formula; space group; case; functional; remark; result
Ge-Ge oxidation in Ge(GeH3)(SiH3)(OH)-GeH3 (SiGe model cluster) by H2O2(aq); -; stepwise oxidation mechanism, 3 additional explicit waters, etchant concentration 1 mol/L; ωB97M-V/C-PCM//B3LYP-D4; "this method missed its lab check; in ωB97M-V/SMD it lies below a neighboring minimum, so is no barrier from that side"; Gibbs free energy of the first transition state (Ge-O bond formation and 3 H transfers) relative to the separated reactants at 25 °C 117.0 kJ/mol
Cl_O defect in melt-quenched amorphous InGaZnO4 (quench rate: 3 K/ps); -; where the host O had bonds of 1.99 Å to Zn and 2.03 and 2.05 Å to In, Fermi level at the bottom of the conduction band, with respect to 1/2 Cl2 and 1/2 O2; DD-PBE0; "a learned potential made the glass; not checked against measurements; one site in one model"; formation energy of the defect in the +1 charge state 1.70 eV
2H-WSe2 (P63/mmc) with Nb on 4.17% of the W sites (6.7×10²⁰ cm⁻³); -; bulk layered crystal, periodic array of neutral dopants, at the undoped r2SCAN+rVV10 lattice, no spin-orbit coupling; LAK on r2SCAN+rVV10 geometries; "the same calculation in HSE06 missed its lab check; the sampled k-points may miss some valleys"; "conductivity effective mass of the undoped host with an equal hole concentration in jellium 0.830 mₑ; bare plasma frequency ωp of the pristine host at equal hole density in a uniform neutralising background 1.06 eV"
Rh(CH2CHCH2)(CO)2* → Rh(CH2CHCH2)(CO)* + CO* on Al/Rh-terminated RhAl(110); -; -; rev-vdW-DF2; this method missed its lab check; "activation barrier relative to the adsorbed reactant 0.28 eV; apparent activation energy relative to the gas-phase reactant -2.67 eV"
the reaction SiHOCH(CH2N(CH3)2)(CH3)* → SiOCH(CH2N(CH3)2)(CH3)* + H* on Ni/Si-terminated NiSi(111); -; -; harmonic transition-state theory on optB88-vdW//rev-vdW-DF2; "the same calculation in rev-vdW-DF2 missed its lab check on barriers; the surface itself rearranges; the saddle has no imaginary mode on a rigid slab"; "log10(k1/s⁻¹), forward step, T = 200 °C 11.0; log10(k1/s⁻¹), forward step, T = 300 °C 11.3; log10(k1/s⁻¹), forward step, T = 400 °C 11.5"
a C vacancy with 3 N in place of 3 Si beside it near the interface of SiO2 on the polar faces of 4H-SiC; -; 3.8 Å into the 4H-SiC from interface 1, the Si face, (0001), of 4H-SiC against SiO2; TASK; "one site in one model; shallow levels aren't counted; the defect moves or rebonds away from this site; includes a wider rearrangement of the stack; probably a metastable form; a broken-symmetry spin state"; "thermodynamically stable charge state with EF at the 4H-SiC valence band maximum 3 e; stable charge state for EF at the 4H-SiC conduction band minimum -3 e"
a free-standing (11-20) film of 10 cation layers cut from wurtzite (P63mc) ZnO; -; with 1 × (3 O replaced by 2 N) on each face per 29 Å² cell; r2SCAN+rVV10; "not checked against measurements; the k-mesh can miss a band edge"; EA (bulk band edge, mean of both faces) 4.26 eV
HfZrO4; Cmmm; C on Hf's site, with the pure elements as reservoirs; r2SCAN with HSE06 band edges; not checked against measurements; "E_form (EF at midgap) 9.91 eV; thermodynamically stable charge state at EF = E_VBM + Eg/2 0.00 e"
SiGe:Sn (F-43m, N_Sn = 3.7×10²⁰ cm⁻³, 1.56% of Si sites); -; neutral dopants arranged periodically in an ordered alloy, fixed undoped r2SCAN cell, without spin-orbit interaction; TASK on r2SCAN geometries; not checked against measurements; "zone-folding-corrected conduction-band group velocity relative to the undoped band's, at the Fermi level that one electron per dopant would give 1; Bloch character of the unfolded conduction band at the filling level for one electron per dopant atom 99 %; Sn contribution to the conduction band at the energy reached by filling it with one electron per dopant 0.8 %; contribution of the replaced host atom to the conduction band before doping, at the Fermi level for one electron per dopant 0.7 %"
180° DW on (10-10) in wurtzite-type GaN; -; IDB* zigzag inversion domain boundary, +4% biaxial strain perpendicular to the c axis; r2SCAN+rVV10; "not checked against measurements; small changes of the gap are unreliable"; "calculated band gap Eg (of a single domain, on the supercell's k-mesh) 1.83 eV; calculated band gap Eg (with the walls, on the supercell's k-mesh) 1.80 eV; valence band maximum relative to that of a single domain 0.03 eV; Ec − Ec(single domain) 0.00 eV"
gas-phase ligand exchange between BCl3 and AlI3 to form BCl2I and AlClI2; -; -; ωB97X-D3(BJ); -; "molar entropy of the transition structure for elementary step 1 of 2 on the singlet PES relative to the separated reactants (298 K, 1 bar) -165.5 J/(mol K); zero-point correction to the barrier measured from the separated reactants for step 1 of 2 on the singlet pathway 0.6 kJ/mol"
α-quartz silicon dioxide; P3_221, #154; B_i, charge -1, C1 symmetry, local vibrational mode: the highest of 2, mainly a stretch of O-B; HSE06 at r2SCAN's lattice; its lab check passed, but had no case like this; harm. freq. 1497 1/cm
monolayer H-terminated Si(110) (one H per top Si atom) after uptake of a further 1.6 H atoms per nm²; -; periodic surface cell, 1.25 nm² in area; rev-vdW-DF2//r2SCAN+rVV10; "a rebuilt layer, which a real surface needn't reach; r2SCAN+rVV10 missed its lab check on level shifts"; E_vac(modified) − E_vac(unmodified), each relative to the potential deep in the slab 0.06 eV
pristine TiN(100); -; "reaction [C5H7O2]* + Hf(NMe2)4 → NMe2* + [C5H7O2]Hf(NMe2)3* (Hf(NMe2)4 = tetrakis(dimethylamido)hafnium) at a full inhibitor layer of acetylacetone (enol) (bound by Hacac → C5H7O2* + ½ H2; 3.4 per nm²), less one molecule per cell,, 1.78 nm² of surface per supercell"; rev-vdW-DF2//r2SCAN+rVV10; not checked against measurements; "ETS relative to the separated reactants 1.30 eV; transition-state energy relative to the adsorbed state 1.82 eV"
beta-Si3N4; P63/m; Si on N's site next to a vacancy of N, charge -3, spin 1/2, on the N site with 3 Si at a mean 1.74 Å and the N site with 3 Si at a mean 1.74 Å, about C1 symmetry, nucleus: Si with 3 N at 1.74 to 1.79 Å and 1 Si at 2.20 Å, 4.74 Å from the atom with the most spin; HSE06 hybrid DFT; the isotropic part lacks core polarization; "²⁹Si A-tensor principal component of least magnitude -105 MHz; intermediate-magnitude principal value of the ²⁹Si hyperfine tensor -106 MHz; largest-magnitude principal value of the ²⁹Si hyperfine tensor -119 MHz"
a free-standing (011) film of 8 cation layers cut from polar orthorhombic (Pca21) ZrO2; -; polar axis c, at -1.5% biaxial strain, with 1 × (OH⁻ added on the positive face and H⁺ added on the negative face) per 37 Å² cell; HSE06 on r2SCAN+rVV10 geometries; not checked against measurements; "surface energy per unit area (mean of both faces, relative to the equally strained crystal and free H2O at 0 K) 1.02 J/m²; energy relative to the bulk monoclinic (P21/c) phase without strain and free H2O at 0 K 370.8 meV per cation; energy of the bulk counterpart under the same strain above the strain-free bulk P21/c phase 77.4 meV per cation"